DFT results

Compound	Symmetry	Functional	Result	expt.
NaH	Fm$\bar{3}$m, cubic	r2SCAN meta-GGA	mass per unit volume 1.45 g/cm3; decomposition energy ΔE$_d$ (compound minus competing phases) -288 meV/atom; energy of cohesion 1.99 eV atom⁻¹	density 1.39 g/cm³ (298 K), cohesive energy 91.7 kcal/mol (atomization energy per formula unit)
Rb$_3$CaH$_5$	P4/mmm, tetragonal	r2SCAN meta-GGA	mass per unit volume 2.44 g/cm3; decomposition energy ΔE$_d$ (compound minus competing phases) 5 meV/atom; energy of cohesion 2.17 eV atom⁻¹	-
Cu$_4$Hg$_2$Cd$_5$S$_9$	C2, monoclinic	r2SCAN meta-GGA	mass per unit volume 5.63 g/cm3; decomposition energy ΔE$_d$ (compound minus competing phases) 36 meV/atom; energy of cohesion 2.91 eV atom⁻¹; total density of states (TDOS) at E$_F$ 0.01 per eV per atom	-
CsLiZn$_2$Sb$_2$	P$\bar{3}$m1, trigonal	r2SCAN meta-GGA	mass per unit volume 5.14 g/cm3; decomposition energy ΔE$_d$ (compound minus competing phases) 13 meV/atom; energy of cohesion 2.19 eV atom⁻¹	-
Ta$_2$SeS$_2$	R3m, rhombohedral	r²SCAN+rVV10	mass per unit volume 9.15 g/cm3; decomposition energy ΔE$_d$ (compound minus competing phases) -8 meV/atom; energy of cohesion 6.26 eV atom⁻¹; total density of states (TDOS) at E$_F$ 0.19 per eV per atom	-
BaZnO$_2$	Cmcm, orthorhombic	r2SCAN meta-GGA	mass per unit volume 6.29 g/cm3; decomposition energy ΔE$_d$ (compound minus competing phases) 6 meV/atom; energy of cohesion 4.55 eV atom⁻¹	-
LaCrGe$_3$	P6$_3$/mmc, hexagonal	GGA-PBE	mass per unit volume 7.06 g/cm3; decomposition energy ΔE$_d$ (compound minus competing phases) -6 meV/atom; energy of cohesion 4.36 eV atom⁻¹; total density of states (TDOS) at E$_F$ 0.43 per eV per atom	-
LiMgCl$_3$	P2$_1$/m, monoclinic	r²SCAN+rVV10	mass per unit volume 2.28 g/cm3; energy of cohesion 3.64 eV atom⁻¹	-
LaPtAgPbSn	P4/nmm, tetragonal	GGA-PBEsol	mass per unit volume 10.75 g/cm3; total density of states (TDOS) at E$_F$ 0.36 per eV per atom	-
AgCuBeI$_4$	I$\bar{4}$, tetragonal	r2SCAN meta-GGA	mass per unit volume 5.18 g/cm3; decomposition energy ΔE$_d$ (compound minus competing phases) 13 meV/atom; energy of cohesion 2.65 eV atom⁻¹	-
Cs$_8$Nb$_2$O$_9$	P$\bar{1}$, triclinic	r2SCAN meta-GGA	mass per unit volume 4.61 g/cm3; decomposition energy ΔE$_d$ (compound minus competing phases) 18 meV/atom; energy of cohesion 4.47 eV atom⁻¹	-
ZrGe	Pnma	r2SCAN meta-GGA	mass per unit volume 7.23 g/cm3; decomposition energy ΔE$_d$ (compound minus competing phases) -28 meV/atom; energy of cohesion 5.65 eV atom⁻¹; total density of states (TDOS) at E$_F$ 0.17 per eV per atom	-
Ba$_2$CuO$_2$Br	Pmmn, orthorhombic	r²SCAN+rVV10	mass per unit volume 4.91 g/cm3; decomposition energy ΔE$_d$ (compound minus competing phases) 55 meV/atom; energy of cohesion 4.85 eV atom⁻¹	-
LiAu3	Pm-3m	GGA-PBE	mass per unit volume 14.83 g/cm3; decomposition energy ΔE$_d$ (compound minus competing phases) -96 meV/atom; energy of cohesion 3.06 eV atom⁻¹; total density of states (TDOS) at E$_F$ 0.32 per eV per atom	-
ZnSe	P$\bar{3}$m1, trigonal	r²SCAN+rVV10	mass per unit volume 5.20 g/cm3; decomposition energy ΔE$_d$ (compound minus competing phases) 132 meV/atom; energy of cohesion 2.89 eV atom⁻¹	ZnSe (F-43m): cohesive energy 2.58 eV per atom (bulk 3D crystal); ZnSe (zincblende, F-43m): density 5.27 g/cm³
Nb$_4$VSi$_3$	P$\bar{3}$1m, trigonal	r2SCAN meta-GGA	mass per unit volume 6.81 g/cm3; decomposition energy ΔE$_d$ (compound minus competing phases) 59 meV/atom; energy of cohesion 6.21 eV atom⁻¹; total density of states (TDOS) at E$_F$ 0.63 per eV per atom	-
SrRuIr2B2	Cmmm	r2SCAN meta-GGA	mass per unit volume 12.07 g/cm3; decomposition energy ΔE$_d$ (compound minus competing phases) 133 meV/atom; energy of cohesion 6.26 eV atom⁻¹; total density of states (TDOS) at E$_F$ 0.24 per eV per atom	-
Heusler YbPd$_2$Pb	-	r²SCAN+rVV10	mass per unit volume 12.67 g/cm3; decomposition energy ΔE$_d$ (compound minus competing phases) -3 meV/atom; energy of cohesion 4.23 eV atom⁻¹; total density of states (TDOS) at E$_F$ 1.50 per eV per atom	-
KHTe	R3m, rhombohedral	r²SCAN+rVV10	mass per unit volume 3.09 g/cm3; decomposition energy ΔE$_d$ (compound minus competing phases) 52 meV/atom; energy of cohesion 2.54 eV atom⁻¹	-
1T-SiTe$_2$	P$\bar{3}$m1, trigonal	r²SCAN+D4	mass per unit volume 5.58 g/cm3; decomposition energy ΔE$_d$ (compound minus competing phases) 131 meV/atom; total density of states (TDOS) at E$_F$ 0.49 per eV per atom	SiTe2 (phase not stated): density 4.39 g/cm³
ErScCl6	R-3	r²SCAN+rVV10	mass per unit volume 3.51 g/cm3; decomposition energy ΔE$_d$ (compound minus competing phases) 29 meV/atom	-
Li3CaAlTe2Se2	Pnma	r²SCAN+rVV10	mass per unit volume 3.58 g/cm3; decomposition energy ΔE$_d$ (compound minus competing phases) 45 meV/atom; energy of cohesion 3.69 eV atom⁻¹	-
wurtzite GaP	-	r²SCAN+rVV10	mass per unit volume 4.16 g/cm3; decomposition energy ΔE$_d$ (compound minus competing phases) 10 meV/atom; energy of cohesion 3.79 eV atom⁻¹	GaP (F-43m): cohesive energy 165.8 kcal/mol; GaP (cubic -43m, F-43m): density 4130 kg/m³
CsW$_2$As$_2$	I4/mmm, tetragonal	r2SCAN meta-GGA	mass per unit volume 8.83 g/cm3; energy of cohesion 4.70 eV atom⁻¹; total density of states (TDOS) at E$_F$ 0.11 per eV per atom	-
CaTmBC2	I4mm	r2SCAN meta-GGA	mass per unit volume 5.61 g/cm3; decomposition energy ΔE$_d$ (compound minus competing phases) 52 meV/atom	-
cubic antiperovskite K$_3$OBr	-	r2SCAN meta-GGA	mass per unit volume 2.53 g/cm3; decomposition energy ΔE$_d$ (compound minus competing phases) 2 meV/atom; energy of cohesion 2.85 eV atom⁻¹	-
LuOsGa3	Pm-3m	r2SCAN meta-GGA	mass per unit volume 11.30 g/cm3; decomposition energy ΔE$_d$ (compound minus competing phases) 9 meV/atom; energy of cohesion 4.68 eV atom⁻¹; total density of states (TDOS) at E$_F$ 0.35 per eV per atom	-
Tl$_2$YCuCl$_6$	R3, rhombohedral	r²SCAN+rVV10	mass per unit volume 4.79 g/cm3; decomposition energy ΔE$_d$ (compound minus competing phases) 53 meV/atom; energy of cohesion 3.79 eV atom⁻¹	-
Tl$_2$Zn$_3$S$_4$	P$\bar{4}$m2, tetragonal	r2SCAN meta-GGA	mass per unit volume 5.96 g/cm3; decomposition energy ΔE$_d$ (compound minus competing phases) 47 meV/atom; energy of cohesion 3.02 eV atom⁻¹	-
PbTm2S4	Pnma, orthorhombic	r2SCAN meta-GGA	mass per unit volume 6.71 g/cm3; decomposition energy ΔE$_d$ (compound minus competing phases) -8 meV/atom	-
Au2CrO6	Ccce	r²SCAN+U	mass per unit volume 7.21 g/cm3	-
LiI·H$_2$O	Imma, orthorhombic	r2SCAN meta-GGA	mass per unit volume 3.24 g/cm3; energy of cohesion 3.29 eV atom⁻¹	LiI(H2O) (phase not stated): density 3.13 g/cm³